{"formula": "non-crystalline In–Ga–Zn oxide with [In]:[Ga]:[Zn] = 3:1:2", "case": "O atom (bonded to 1 In, 1 Ga and 1 Zn; 2.91 Å from the defect) at an O vacancy holding one H (charge +1; as H on metal; the missing O was bonded to 3 In and 1 Zn; nearest metals Zn at 2.0 Å, In at 2.2 Å, In at 2.5 Å, In at 2.5 Å and In at 3.6 Å)", "xc": "r2SCAN", "remark": "such values missed their lab check; a learned potential made the glass", "quadrupole coupling C_Q of ¹⁷O [MHz]": -3.30, "field-gradient asymmetry η": 0.52}
{"formula": "low-density amorphous InGaZnO₄ (5.24 g/cm³)", "case": "O atom (bonded to 1 In and 2 Zn; 3.10 Å from the defect) at an O vacancy holding two H (charge 0; as two H on metals; the missing O was bonded to 2 Ga and 1 Zn; nearest metals Zn at 1.7 Å, Ga at 2.0 Å, Ga at 2.7 Å, Zn at 2.8 Å and Zn at 3.5 Å)", "xc": "HSE06 on r2SCAN geometries", "remark": "such values missed their lab check; a learned potential made the glass; includes a lasting rearrangement of the glass", "quadrupole coupling C_Q of ¹⁷O [MHz]": 4.28}
{"formula": "amorphous In-Zn-O with In:Zn = 1:1", "case": "O atom (bonded to 4 In; 3.71 Å from the defect) at an O vacancy holding one H (charge +1; as H on metal; the missing O was bonded to 3 In and 1 Zn; nearest metals Zn at 2.0 Å, In at 2.2 Å, In at 2.2 Å, In at 2.7 Å and Zn at 3.3 Å)", "xc": "LAK on r2SCAN geometries", "remark": "such values missed their lab check; a learned potential made the glass", "quadrupole coupling C_Q of ¹⁷O [MHz]": 5.76}
{"formula": "non-crystalline In–Ga–Zn oxide with [In]:[Ga]:[Zn] = 2:1:1", "case": "O atom (bonded to 1 In, 1 Ga and 1 Zn; 2.71 Å from the defect) at an O vacancy holding one H (charge +1; as H on metal; the missing O was bonded to 2 Ga and 1 Zn; nearest metals Ga at 1.8 Å, Zn at 1.9 Å, Ga at 2.6 Å, Ga at 2.7 Å and Ga at 3.7 Å)", "xc": "HSE06 on r2SCAN geometries", "remark": "such values missed their lab check; a learned potential made the glass", "quadrupole coupling C_Q of ¹⁷O [MHz]": 5.38}
{"formula": "amorphous In-Zn oxide (In:Zn = 5:1)", "case": "O atom (bonded to 4 In; 3.42 Å from the defect) at an O vacancy holding one H (charge -1; as H on metal; the missing O was bonded to 3 In; nearest metals In at 1.9 Å, In at 2.0 Å, In at 2.4 Å, In at 2.7 Å and Zn at 4.0 Å)", "xc": "r2SCAN", "remark": "such values missed their lab check; a learned potential made the glass; the structure isn't a minimum in HSE06; it may ionize in a larger cell; metals trap two of the electrons, and in HSE06 such forms are almost never as stable as charge +1", "quadrupole coupling C_Q of ¹⁷O [MHz]": 1.23, "field-gradient asymmetry η": 0.89}
{"formula": "amorphous In-Ga-Zn oxide (In:Ga:Zn = 5:1:3)", "case": "O atom (bonded to 1 In and 2 Zn; 2.58 Å from the defect) at an O vacancy (charge +2; the missing O was bonded to 1 In, 1 Ga and 2 Zn; nearest metals Zn at 2.0 Å, Zn at 2.3 Å, In at 2.6 Å, Ga at 2.9 Å and Ga at 3.2 Å)", "xc": "LAK on r2SCAN geometries", "remark": "such values missed their lab check; a learned potential made the glass; includes a lasting rearrangement of the glass", "quadrupole coupling C_Q of ¹⁷O [MHz]": 4.20}
{"formula": "non-crystalline In–Ga–Zn oxide with [In]:[Ga]:[Zn] = 2:1:2", "case": "O atom (bonded to 1 In, 1 Ga and 1 Zn at 1.86 to 2.10 Å), no defects, quench #2", "xc": "LAK on r2SCAN geometries", "remark": "such values missed their lab check; a learned potential made the glass", "quadrupole coupling C_Q of ¹⁷O [MHz]": 3.96}
{"formula": "non-crystalline In–Ga–Zn oxide with [In]:[Ga]:[Zn] = 4:2:3", "case": "O atom (bonded to 2 In and 1 Ga; 2.64 Å from the defect) at an O vacancy holding two H (charge +2; as one H on metal and a hydroxyl; the missing O was bonded to 4 In; nearest metals In at 2.1 Å, In at 2.3 Å, In at 2.6 Å, In at 2.6 Å and In at 3.3 Å)", "xc": "LAK on r2SCAN geometries", "remark": "such values missed their lab check; a learned potential made the glass", "quadrupole coupling C_Q of ¹⁷O [MHz]": 3.51}
{"formula": "amorphous In-Zn oxide (In:Zn = 1:3)", "case": "O atom (bonded to 1 In and 3 Zn; 3.30 Å from the defect) at interstitial H (charge -1; as a hydroxyl; nearest metals Zn at 2.3 Å, Zn at 2.4 Å, Zn at 2.5 Å, Zn at 2.7 Å and Zn at 2.9 Å)", "xc": "HSE06 on r2SCAN geometries", "remark": "such values missed their lab check; a learned potential made the glass; it may ionize in a larger cell; metals trap two of the electrons, and in HSE06 such forms are almost never as stable as charge +1; includes a lasting rearrangement of the glass", "quadrupole coupling C_Q of ¹⁷O [MHz]": 2.92}
{"formula": "non-crystalline In–Ga–Zn oxide with [In]:[Ga]:[Zn] = 2:2:1", "case": "O atom (bonded to 2 In and 1 Ga; 3.73 Å from the defect) at interstitial H (charge +1; as a hydroxyl; nearest metals Ga at 2.3 Å, Ga at 2.5 Å, Zn at 2.6 Å, In at 2.7 Å and Zn at 3.2 Å)", "xc": "r2SCAN", "remark": "such values missed their lab check; a learned potential made the glass", "quadrupole coupling C_Q of ¹⁷O [MHz]": 3.46, "field-gradient asymmetry η": 0.58}
{"formula": "non-crystalline In–Ga–Zn oxide with [In]:[Ga]:[Zn] = 4:1:1", "case": "O atom (neighbours Zn at 1.94 Å (which has 4 O), In at 2.09 Å (6 O), In at 2.11 Å (5 O); 2.63 Å from the defect) at interstitial H (charge -1; as H on metal; nearest metals In at 1.8 Å, In at 2.1 Å, Zn at 2.2 Å, Zn at 2.8 Å and Ga at 3.0 Å)", "xc": "HSE06 on r2SCAN geometries", "remark": "such values missed their lab check; a learned potential made the glass; the structure isn't a minimum in HSE06; usually not the lowest form at this charge", "quadrupole coupling C_Q of ¹⁷O [MHz]": 3.97, "field-gradient asymmetry η": 0.63}
{"formula": "amorphous In-Ga-Zn oxide (In:Ga:Zn = 1:2:1)", "case": "O atom (bonded to 1 In, 2 Ga and 1 Zn; 3.74 Å from the defect) at interstitial H (charge +1; as a hydroxyl; nearest metals Zn at 2.5 Å, Zn at 2.5 Å, Zn at 2.5 Å, Ga at 3.2 Å and Ga at 3.2 Å)", "xc": "r2SCAN", "remark": "such values missed their lab check; a learned potential made the glass", "quadrupole coupling C_Q of ¹⁷O [MHz]": 1.25, "field-gradient asymmetry η": 0.51}
{"formula": "amorphous Ga-Zn-O with Ga:Zn = 1:1", "case": "O atom (bonded to 1 Ga and 3 Zn; 2.82 Å from the defect) at interstitial H (charge -1; as H on metal; nearest metals Ga at 1.6 Å, Zn at 2.4 Å, Ga at 3.0 Å, Ga at 3.2 Å and Zn at 3.3 Å)", "xc": "LAK on r2SCAN geometries", "remark": "such values missed their lab check; a learned potential made the glass; usually not the lowest form at this charge", "quadrupole coupling C_Q of ¹⁷O [MHz]": 2.84}
{"formula": "amorphous In-Zn-O with In:Zn = 1:2", "case": "O atom (bonded to 2 In and 2 Zn at 1.99 to 2.24 Å), no defects, quench #1", "xc": "HSE06 on r2SCAN geometries", "remark": "such values missed their lab check; a learned potential made the glass", "quadrupole coupling C_Q of ¹⁷O [MHz]": -2.94}
{"formula": "a-Ga₂O₃", "case": "O atom (bonded to 3 Ga; 2.79 Å from the defect) (the higher in coupling of 2 such) at interstitial H (charge -1; as H on metal; nearest metals Ga at 1.5 Å, Ga at 2.3 Å, Ga at 3.0 Å, Ga at 3.4 Å and Ga at 3.5 Å)", "xc": "r2SCAN", "remark": "such values missed their lab check; a learned potential made the glass; usually not the lowest form at this charge; includes a lasting rearrangement of the glass", "quadrupole coupling C_Q of ¹⁷O [MHz]": 5.48, "field-gradient asymmetry η": 0.35}
{"formula": "amorphous In-Ga-O with In:Ga = 3:1", "case": "O atom (bonded to 4 In at 2.09 to 2.25 Å), no defects, quench #4", "xc": "HSE06 on r2SCAN geometries", "remark": "such values missed their lab check; a learned potential made the glass", "quadrupole coupling C_Q of ¹⁷O [MHz]": -3.31}
{"formula": "non-crystalline In–Ga–Zn oxide with [In]:[Ga]:[Zn] = 5:1:6", "case": "O atom (bonded to 1 In and 3 Zn; 3.36 Å from the defect) at an O vacancy (charge 0; the missing O was bonded to 2 In, 1 Ga and 1 Zn; nearest metals Ga at 1.6 Å, In at 1.8 Å, Zn at 2.3 Å, In at 2.7 Å and In at 3.5 Å)", "xc": "HSE06 on r2SCAN geometries", "remark": "such values missed their lab check; a learned potential made the glass", "quadrupole coupling C_Q of ¹⁷O [MHz]": 3.83}
{"formula": "non-crystalline In–Ga–Zn oxide with [In]:[Ga]:[Zn] = 1:1:4", "case": "O atom (bonded to 1 In and 2 Zn; 2.59 Å from the defect) at interstitial H (charge -1; as H on metal; nearest metals Zn at 1.7 Å, Zn at 1.7 Å, In at 2.8 Å, Ga at 3.0 Å and Zn at 3.4 Å)", "xc": "r2SCAN", "remark": "such values missed their lab check; a learned potential made the glass; usually not the lowest form at this charge", "quadrupole coupling C_Q of ¹⁷O [MHz]": 4.02, "field-gradient asymmetry η": 0.33}
{"formula": "a-In₂O₃", "case": "O atom (bonded to 4 In; 3.49 Å from the defect) (the higher in coupling of 2 such) at interstitial H (charge +1; as a hydroxyl; nearest metals In at 2.4 Å, In at 2.4 Å, In at 2.8 Å, In at 2.9 Å and In at 3.3 Å)", "xc": "LAK on r2SCAN geometries", "remark": "such values missed their lab check; a learned potential made the glass", "quadrupole coupling C_Q of ¹⁷O [MHz]": -2.13}
{"formula": "amorphous In-Ga-Zn oxide (In:Ga:Zn = 1:3:2)", "case": "O atom (bonded to 1 In and 2 Ga at 1.84 to 2.17 Å), defect-free, quenched sample 7", "xc": "HSE06 on r2SCAN geometries", "remark": "such values missed their lab check; a learned potential made the glass", "quadrupole coupling C_Q of ¹⁷O [MHz]": 5.52}
{"formula": "amorphous In-Ga-Zn oxide (In:Ga:Zn = 2:3:1)", "case": "O atom (bonded to 3 In and 1 Ga at 1.93 to 2.41 Å), defect-free, quenched sample 2", "xc": "r2SCAN", "remark": "such values missed their lab check; a learned potential made the glass", "quadrupole coupling C_Q of ¹⁷O [MHz]": 1.37, "field-gradient asymmetry η": 0.45}
{"formula": "amorphous In-Ga-Zn oxide (In:Ga:Zn = 3:1:1)", "case": "O atom (bonded to 2 In and 2 Ga; 2.96 Å from the defect) at interstitial H (charge -1; as a hydroxyl; nearest metals Ga at 2.5 Å, In at 2.7 Å, In at 3.0 Å, In at 3.0 Å and In at 3.3 Å)", "xc": "r2SCAN", "remark": "such values missed their lab check; a learned potential made the glass; it may ionize in a larger cell; metals trap two of the electrons, and in HSE06 such forms are almost never as stable as charge +1; includes a lasting rearrangement of the glass", "quadrupole coupling C_Q of ¹⁷O [MHz]": 3.43, "field-gradient asymmetry η": 0.61}